Computed values

revPBE run on rhombohedral Co8WTi3 (space group R3m) finished: density of states N(E) averaged over approximately E_F ± 0.4 eV = 1.460 states/eV per atom
GGA-PBE run on hexagonal TlFe3Te3 (space group P63/m), uniaxially strained by +2.4% along [0001] finished: density of states N(E) averaged over approximately E_F ± 0.4 eV = 0.636 states/eV per atom, spin polarization P close to the Fermi level = 36.14 %, largest local magnetic moment (spin contribution) = 2.192 Bohr magnetons, strain energy = 2.482 meV atom⁻¹, σ_uniaxial (tensile > 0) = 1.565 GPa
BLYP run on monoclinic SbNb2AsO10 (space group Pm), +3.6% equibiaxial strain in (001) finished: density of states N(E) averaged over approximately E_F ± 0.4 eV = 0.111 states/eV per atom
PBE+SOC run on hexagonal AlTi3B2 (space group P63/mmc), keeping the Ti3AlC2 lattice finished: density of states N(E) averaged over approximately E_F ± 0.4 eV = 0.650 states/eV per atom
rSCAN run on orthorhombic WTa3O8 (space group Cmmm) finished: density of states N(E) averaged over approximately E_F ± 0.4 eV = 0.398 states/eV per atom
PBE+D3(BJ) run on W2MoReS8 (space group Pmm2), -0.75% uniaxial strain along [100] finished: density of states N(E) averaged over approximately E_F ± 0.4 eV = 0.226 states/eV per atom, strain energy = 0.588 meV atom⁻¹, σ_uniaxial (tensile > 0) = -1.466 GPa
r2SCAN+SOC run on Ga4Al2Sb2PN3 (space group Pm) finished: density of states N(E) averaged over approximately E_F ± 0.4 eV = 0.206 states/eV per atom
GGA-PBEsol run on TiNb4VN6 (space group Pmm2), at 12 GPa finished: density of states N(E) averaged over approximately E_F ± 0.4 eV = 0.504 states/eV per atom
GGA-PBE run on antiperovskite PdMn3N (space group Pm-3m), magnetic moments reversed on every other (111) plane (remark: doubtful) finished: density of states N(E) averaged over approximately E_F ± 0.4 eV = 1.224 states/eV per atom, largest local magnetic moment (spin contribution) = 2.613 Bohr magnetons, spin polarization P close to the Fermi level = 2.14 %
GGA-PBE run on monoclinic PdPtSi2 (space group Cc), +1% equibiaxial strain in (010) finished: density of states N(E) averaged over approximately E_F ± 0.4 eV = 0.259 states/eV per atom, strain energy = 2.145 meV atom⁻¹, mean in-plane normal stress in the tension-positive convention = 2.276 GPa
DFT-LDA run on monoclinic Co2RuTiSi8 (space group P2/m), pressure: 4 GPa finished: density of states N(E) averaged over approximately E_F ± 0.4 eV = 0.350 states/eV per atom
GGA-PBEsol run on tetragonal Nb2MoN3 (space group P4/mmm) finished: density of states N(E) averaged over approximately E_F ± 0.4 eV = 0.534 states/eV per atom
PBE+D3(BJ) run on orthorhombic VMo2WS8 (space group Pmm2), +4.5% equibiaxial strain in (001) finished: density of states N(E) averaged over approximately E_F ± 0.4 eV = 0.253 states/eV per atom, strain energy = 26.62 meV atom⁻¹, mean in-plane normal stress in the tension-positive convention = 5.051 GPa
DFT-LDA run on Ca3ZnCu2O6 (space group P2/m), on the lattice of Ca3CdCu2O6 finished: density of states N(E) averaged over approximately E_F ± 0.4 eV = 0.157 states/eV per atom
r2SCAN+rVV10 run on trigonal Cd2SbBr (space group P3m1) finished: density of states N(E) averaged over approximately E_F ± 0.4 eV = 0.210 states/eV per atom
RPBE run on rhombohedral Ti8C5 (space group R-3m), -1.2% equibiaxial strain in (0001) finished: density of states N(E) averaged over approximately E_F ± 0.4 eV = 0.506 states/eV per atom